dissociation of adsorbed Rh(cyclo[CH₂CHCHCHCHCH]) into Rh* and cyclo[CH₂CHCHCHCHCH]* on Rh(100) by harmonic transition-state theory on r²SCAN+rVV10//rev-vdW-DF2 (remark: the same calculation in rev-vdW-DF2 missed its lab check on barriers; a bond is so stretched that an adsorbate may be little more than its pieces) → log10 of the forward rate constant in s⁻¹ (200 °C) 9.2, log10 of the forward rate constant in s⁻¹ (300 °C) 9.8, log10 of the forward rate constant in s⁻¹ (400 °C) 10.2
the gas-phase ligand exchange SiH2I2 + Ga(CH3)3 → SiHI2CH3 + GaH(CH3)2 by transition-state theory with Eckart tunneling on PBE0-D3(BJ)//ωB97X-D3(BJ) (remark: not checked against measurements) → log10 of the rate constant in cm³ molecule⁻¹ s⁻¹ (100 °C, high-pressure limit) -25.6, log10 of the rate constant in cm³ molecule⁻¹ s⁻¹ (200 °C, high-pressure limit) -23.4, log10 of the rate constant in cm³ molecule⁻¹ s⁻¹ (300 °C, high-pressure limit) -22.0, log10 of the rate constant in cm³ molecule⁻¹ s⁻¹ (400 °C, high-pressure limit) -21.0
amorphous oxide with a metal composition of In:Ga:Zn = 1:1:2, O atom (neighbours Ga at 1.85 Å (which has 4 O), Zn at 1.99 Å (3 O), Zn at 2.07 Å (3 O), Zn at 2.10 Å (4 O); 2.45 Å from the defect) at an O vacancy (charge 0; the missing O was bonded to 1 Ga and 3 Zn; nearest metals Ga at 1.4 Å, Zn at 1.7 Å, Zn at 1.7 Å, Zn at 2.3 Å and Zn at 3.3 Å) by HSE06 on r²SCAN geometries (remark: such values missed their lab check; a learned potential made the glass) → quadrupole coupling C_Q of ¹⁷O -2.18 MHz, field-gradient asymmetry η 0.24
amorphous oxide with a metal composition of In:Ga:Zn = 10:1:1, In atom (neighbours O at 1.99, 2.05, 2.06 and 2.07 Å; nearest metal Zn at 3.15 Å; 2.17 Å from the defect) at an O vacancy (charge +2; the missing O was bonded to 4 In; nearest metals In at 2.0 Å, In at 2.2 Å, In at 2.3 Å, In at 2.3 Å and Ga at 3.4 Å) by LAK ΔSCF on r²SCAN geometries (remark: not checked against measurements; a learned potential made the glass; without the cell's charged background, about 0.2 eV higher per unit of positive charge) → core-level In 3d binding-energy shift (relative to its element's mean in the defect-free film) 0.07 eV
tetragonal TiSrO₃ [#140], Pt at the Ti position, net magnetization 1 μB (q = +1), 0 μB (q = 0) by HISS (remark: depends on the cell's size; may include a distortion of the host itself; such values missed their lab check) → emission width at 0 K (electron capture at charge +1) 0.57 eV
perovskite-phase BaZrO₃ with Hf occupying 4 of the Zr sites in 8 formula units, single quasirandom supercell with P42/mmc symmetry at zero stress by HSE06 on r²SCAN+rVV10 geometries (remark: not checked against measurements) → computed band gap 4.9 eV
diamond-cubic Ge, Ga–O complex (Ga_Ge–Oᵢ), at the measured lattice, charge -1, C1 but nearly Cs symmetry, atom: the defect's O, with 2 Ge as neighbours by r²SCAN → on-site force constant (stiffest axis, with all other atoms held) 36.7 eV/Å², on-site force constant (middle axis, with all other atoms held) 8.08 eV/Å², on-site force constant (softest axis, with all other atoms held) 0.79 eV/Å²
otherwise H-covered Ge(001) with a (2×1) reconstruction, reaction CH3* + H* → CH4(g) (recombinative desorption) at facing atoms of two dimer rows (Ge-CH3 and Sn-H), A = 2.56 nm² per surface cell by r²SCAN+rVV10 (remark: this method missed its lab check on barriers) → activation barrier 2.01 eV, reverse barrier (from the adsorbed products) 1.16 eV
bare Ir(111), band of the Ir-Si stretch of Si bonded to three C and Ir (mixed with the skeletal bend at Si bonded to three C and Ir; one mode per cell) at the reacting site before the step Cl* + SiMe3* → SiMe3Cl (earlier: SiMe3Cl dissociates at its bond to Cl), 1.0 nm² cell by rev-vdW-DF2 → mean length of the stretching bonds 2.434 Å
α-cristobalite SiO₂(101) with a single-silanol surface concentration of 4.9 × 10¹⁴ cm⁻², reaction Si-O-H* + Sn(NMe2)4 → Si-O-Sn(NMe2)3* + HNMe2 (next cycle's ligand exchange; following O-H* + SiCl4 → O-SiCl3* + HCl and then O-SiCl3* + H2O → O-SiCl2(OH)* + HCl and then O-SiCl2(OH)* + H2O → O-SiCl(OH)2* + HCl and then O-SiCl(OH)2* + H2O → O-Si(OH)3* + HCl; the grafted Si is bonded to one O of the surface), in-plane supercell area of 1.63 nm² by HSE06-D3(BJ)//r²SCAN+rVV10 (remark: not checked against measurements) → adsorption energy before reaction (negative if bound) -1.49 eV, reaction energy (from the separated reactants to the separated products) -1.24 eV, reaction energy (from the separated reactants to the separated products, at the best site found) -1.51 eV, reaction energy (from the separated reactants to the adsorbed products, before desorption) -1.89 eV, desorption energy of the gaseous product 0.65 eV
hydrogen transfer from adsorbed HCHO to the Si-terminated HfSi(210) surface (b < c < a setting) to form adsorbed HCO by RPBE//rev-vdW-DF2 (remark: not checked against measurements) → reaction energy (each species adsorbed separately) 0.33 eV
the reaction Ru(Me-amd)2(CO)2* → Ru(CH3NC(CH3)NCH2)(Me-amd)(CO)2* + H* on Ru(0001) precovered with 5.0 CH3 per nm², 1.59 nm² cell, Me-amd: N,N'-dimethylacetamidinate by r²SCAN+rVV10//rev-vdW-DF2 (remark: the same calculation in rev-vdW-DF2 missed its lab check on clean surfaces' barriers; any barrier to entering the layer is left out) → energy of the transition state relative to the gas-phase reactant -2.02 eV
monoclinic Ga₂O₃, Be–C complex (Be_Ga–C_O), charge 0, spin 1/2, on the Ga site with 4 O at a mean 1.84 Å and the O site with 3 Ga at a mean 1.87 Å, about C1 symmetry, nucleus: Ga with 4 O at 1.92 to 2.19 Å and 1 C at 1.99 Å, 1.99 Å from the atom with the most spin by HSE06 (remark: this charge is never the stable one) → quadrupole coupling eQVzz/h of ⁶⁹Ga -45.2 MHz, field-gradient asymmetry η 0.51, net spin on the atom (in its Voronoi cell) 0.005 electrons, net s spin on the atom (in its PAW sphere) -0.004 electrons, net d spin on the atom (in its PAW sphere) 0.006 electrons
amorphous oxide with a metal composition of In:Ga:Zn = 5:1:3, H atom (of a hydroxyl; nearest O at 0.992 and 1.78 Å; its O has In at 2.21 Å (which has 6 O), In at 2.24 Å (5 O), In at 2.37 Å (6 O)) at interstitial H (charge +1; as a hydroxyl; nearest metals Ga at 2.5 Å, In at 2.6 Å, In at 2.6 Å, In at 2.9 Å and In at 3.1 Å) by r²SCAN (remark: such values missed their lab check, which had only other elements; a learned potential made the glass) → quadrupole coupling C_Q of ²H 0.216 MHz, field-gradient asymmetry η 0.04
4H-SiC [P63mc], Ta on Si's site, 4H polytype, charge 0, spin 1/2, on the quasi-cubic site of Si, about C1 symmetry by HSE06 (remark: not fully relaxed) → net spin on all the C atoms 0.19 electrons, net spin on all the Si atoms 0.20 electrons, net spin on all the Ta atoms 0.60 electrons
zinc-blende ZnS [#216], H interstitial, net magnetization 0 μB (q = +1), 1 μB (q = 0) by r²SCAN + one-dimensional multiphonon theory with HSE06 coupling (remark: a lower electronic state was found; one charge is never the lowest (negative U); one vibration describes it poorly; such values missed their lab check badly, and real capture can be far faster) → direct multiphonon capture cross-section at 300 K (hole capture at charge 0) 2.3e-18 cm²
reaction HfH(NH2)CpCl2* → HfH(NH2)CpCl* + Cl* on Hf/N-terminated HfN(100) by r²SCAN+rVV10//rev-vdW-DF2 (remark: the same calculation in rev-vdW-DF2 missed its lab check) → activation barrier from the adsorbed reactant 0.28 eV
the gas-phase ligand exchange Hf(CH3O)4 + AlCl3 → Hf(CH3O)3Cl + Al(CH3O)Cl2 by PBE0-D3(BJ)//ωB97X-D3(BJ) (remark: not checked against measurements) → reaction enthalpy at 298 K -21.5 kJ/mol
amorphous oxide with a metal composition of In:Ga:Zn = 2:1:3, O atom (bonded to 1 In, 1 Ga and 2 Zn; 2.50 Å from the defect) at an O vacancy with one H 2.6 Å away (charge -1; as H on metal; the missing O was bonded to 3 In and 1 Zn; the metals nearest to the vacant site are In at 1.8 Å, Zn at 2.3 Å, In at 2.3 Å, In at 2.6 Å and Zn at 2.8 Å) by HSE06 on r²SCAN geometries (remark: such values missed their lab check; a learned potential made the glass; it may ionize in a larger cell; metals trap two of the electrons, and in HSE06 such forms are almost never as stable as charge +1) → quadrupole coupling C_Q of ¹⁷O -3.04 MHz
AbbA BccB stacking configuration of a parallel GaSe bilayer, biaxially strained by +4%, stacking written from the bottom layer up, anion sites capitalized by HSE06-D3(BJ) on r²SCAN+rVV10 geometries (remark: not checked against measurements) → electrostatic potential step (vacuum above minus below) -6.8 mV
the reaction WH2Cp2(g) + 10 HCOOH(g) → W(s) + 20 CO(g) + 16 H2(g) by rev-vdW-DF2 (remark: this method missed its lab check, putting depositions too far uphill) → electronic reaction energy 23.18 eV, reaction free energy with each gas at 1 bar (200 °C) 2.52 eV, reaction free energy with each gas at 1 bar (300 °C) -0.95 eV, reaction free energy with each gas at 1 bar (400 °C) -4.45 eV
clean hexagonal La₂O₃(0001), ordered monolayer of the sulfonic acid C10H5F17O3S (R-SO3H → RSO3* + H*, R = 1H,1H,2H,2H-perfluorodecyl, H* on a surface anion), areal density 3.74 nm⁻², 2-molecule supercell by BEEF-vdW on rev-vdW-DF2 geometries (remark: not checked against measurements; includes a rearrangement of the surface) → reaction energy per molecule (from the uncoated surface and the gas, negative if favourable) -3.13 eV
a-Ta₂O₅, reaction Ta-O + H2S → Ta-SH + H-O of one molecule with one Ta-O bond, breaking one 2.01 Å bond, chosen for its low saddle-point energy, between an attacked Ta with 5 O ligands and a leaving O linking 3 Ta at 100° and 141° to the bond by r²SCAN+rVV10 (remark: a learned potential made the glass; rough, as the saddle's unstable mode wasn't resolved; the attacked bond doesn't fully break; the product is barely a minimum) → zero-point correction to the transition-state energy (relative to the free gas and the empty glass) 0.06 eV
a free-standing (101) film of 5 cation layers cut from tetragonal (P42/nmc) HfO2, indexed on a 3.6 × 3.6 × 5.2 Å cell, with 4 × (O replaced by 2 F) on each face per 45 Å² cell by one-shot HSE06 on r²SCAN+rVV10 orbitals and geometries (remark: this method missed its lab check; it may have no barrier to the lower form; only metastable; the k-mesh can miss a band edge) → ionisation energy (from the bulk band edge, mean of both faces) 8.99 eV